Calculated properties

Task: estimate the DFT (PBEsol) result for Fe3Co2Mn (P-3m1) ((10-10) biaxial strain, ε = +2%) (remark: doubtful).
Answer: ε_zz (z normal to the (10-10) plane) -1.429 %

Q: What does DFT (PBEsol) give for HfTiC (R3m) ((10-10) biaxial strain, ε = +1.5%)?
A: The ε_zz (z normal to the (10-10) plane) is -0.763 %.

Q: What does DFT (PBEsol) give for Cd2AsI (R-3m) (+1% biaxial strain in the (10-10) plane)?
A: The ε_zz (z normal to the (10-10) plane) is -0.940 %.

Q: What does DFT (PBE) give for Mg2Sn2As3 (R3m) ((10-10) biaxial strain, ε = -2%)?
A: The ε_zz (z normal to the (10-10) plane) is 1.466 %.

Task: estimate the DFT (PBEsol) result for ZnGeN2 (R-3m) (+0.5% biaxial strain in the (10-10) plane).
Answer: ε_zz (z normal to the (10-10) plane) -0.278 %

Q: What does DFT (PBE) give for BaMgC2O6 (R-3m) (+2.25% biaxial strain in the (10-10) plane)?
A: The ε_zz (z normal to the (10-10) plane) is -1.268 %.

Task: estimate the DFT (PBEsol) result for WMoB4 (R-3m) ((10-10) biaxial strain, ε = -0.75%).
Answer: ε_zz (z normal to the (10-10) plane) 0.402 %

Q: What does DFT (PBEsol) give for cinnabar-type HgSe ((10-10) biaxial strain, ε = +1.5%) (remark: doubtful)?
A: The ε_zz (z normal to the (10-10) plane) is -1.459 %.

Task: estimate the DFT (PBEsol) result for Ta4MoC5 (R-3m) ((10-10) biaxial strain, ε = +0.75%).
Answer: ε_zz (z normal to the (10-10) plane) -0.523 %

Q: What does DFT (PBE) give for GaP (R-3m) ((10-10) biaxial strain, ε = -2.4%)?
A: The ε_zz (z normal to the (10-10) plane) is 1.242 %.

Task: estimate the DFT (PBE) result for CoNiSi4 (R-3m) ((10-10) biaxial strain, ε = +2%).
Answer: ε_zz (z normal to the (10-10) plane) -1.560 %

Task: estimate the DFT (PBEsol) result for PtNiCu2 (R3m) (+1% biaxial strain in the (10-10) plane).
Answer: ε_zz (z normal to the (10-10) plane) -0.784 %

Q: What does DFT (PBEsol) give for CoPd (R-3m) ((10-10) biaxial strain, ε = -0.75%)?
A: The ε_zz (z normal to the (10-10) plane) is 0.653 %.